DFT results

r2SCAN-D4//ωB97X-D3(BJ) run on gas-phase dissociative electron attachment e⁻ + Te(NMe2)2 → Te(NMe2) + NMe2⁻ (remark: not checked against measurements) finished: thermochemical threshold energy at 0 K = 1.07 eV
ωB97M-V//ωB97X-D3(BJ) run on the gas-phase dissociative ionization e⁻ + SiCl2I2 → SiCl2I + I⁺ + 2 e⁻ (remark: not checked against measurements) finished: thermochemical threshold energy at 0 K = 13.29 eV
r2SCAN-D4//ωB97X-D3(BJ) run on the gas-phase dissociative ionization e⁻ + SiH3(OtBu) → SiH3⁺ + OtBu + 2 e⁻ (remark: not checked against measurements) finished: thermochemical threshold energy at 0 K = 12.74 eV
CCSD(T)//ωB97X-D3(BJ) run on gas-phase dissociative ionization e⁻ + InMe2I → InMe2⁺ + I + 2 e⁻ (remark: not checked against measurements) finished: thermochemical threshold energy at 0 K = 9.01 eV
ωB97M-V//ωB97X-D3(BJ) run on gas-phase dissociative ionization e⁻ + MgH(NEtMe) → Mg(NEtMe) + H⁺ + 2 e⁻ (remark: not checked against measurements) finished: thermochemical threshold energy at 0 K = 16.56 eV
r2SCAN-D4//ωB97X-D3(BJ) run on gas-phase dissociative electron attachment e⁻ + HfCl(NMe2)2 → HfCl(NMe2) + NMe2⁻ (remark: not checked against measurements; the spin-orbit correction may lower a closed shell slightly too much) finished: thermochemical threshold energy at 0 K = 3.55 eV
B2GP-PLYP-D3(BJ)//ωB97X-D3(BJ) run on gas-phase dissociative electron attachment e⁻ + MoCpH2 → MoCpH⁻ + H (remark: not checked against measurements) finished: thermochemical threshold energy at 0 K = 1.92 eV
B2GP-PLYP-D3(BJ)//ωB97X-D3(BJ) run on the gas-phase dissociative ionization e⁻ + SiHFBr2 → SiHBr2⁺ + F + 2 e⁻ (remark: not checked against measurements) finished: thermochemical threshold energy at 0 K = 14.02 eV
PBE0-D3(BJ)//ωB97X-D3(BJ) run on the gas-phase ion-pair formation e⁻ + WCp(CO) → WCp⁻ + CO⁺ + e⁻ (remark: not checked against measurements; a ground state's spin is unsure) finished: thermochemical threshold energy at 0 K = 15.87 eV
B2GP-PLYP-D3(BJ)//ωB97X-D3(BJ) run on reaction GaH(PH3)(g) + e⁻ → Ga(PH3)⁻(g) + H(g) (remark: not checked against measurements) finished: thermochemical threshold energy at 0 K = 2.47 eV
ωB97M-V//ωB97X-D3(BJ) run on CN⁻ formation from gaseous C2F5CN by electron-induced ion-pair dissociation, leaving C2F5⁺, parent molecule: pentafluoropropionitrile (remark: not checked against measurements) finished: thermochemical threshold energy at 0 K = 9.94 eV
CCSD(T)//ωB97X-D3(BJ) run on the gas-phase ion-pair formation e⁻ + Te(SiMe3)F → TeF⁻ + SiMe3⁺ + e⁻ (remark: not checked against measurements) finished: thermochemical threshold energy at 0 K = 6.94 eV
r2SCAN-D4//ωB97X-D3(BJ) run on gas-phase dissociative electron attachment e⁻ + Ta(NEtMe) → Ta + NEtMe⁻ (remark: not checked against measurements; an atom's spin-orbit lowering may be too small) finished: thermochemical threshold energy at 0 K = 3.16 eV
B2GP-PLYP-D3(BJ)//ωB97X-D3(BJ) run on electron-impact ion-pair formation from gas-phase SiHCl3 giving SiHCl2⁺ and Cl⁻ (remark: not checked against measurements) finished: thermochemical threshold energy at 0 K = 8.91 eV
r2SCAN-D4//ωB97X-D3(BJ) run on gas-phase dissociative ionization e⁻ + AlMe(OtBu) → Al(OtBu) + CH3⁺ + 2 e⁻ (remark: not checked against measurements) finished: thermochemical threshold energy at 0 K = 11.63 eV
B2GP-PLYP-D3(BJ)//ωB97X-D3(BJ) run on the gas-phase ion-pair formation e⁻ + HfCl(NH2) → HfCl⁺ + NH2⁻ + e⁻ (remark: not checked against measurements; the spin-orbit correction may lower a closed shell slightly too much) finished: thermochemical threshold energy at 0 K = 10.92 eV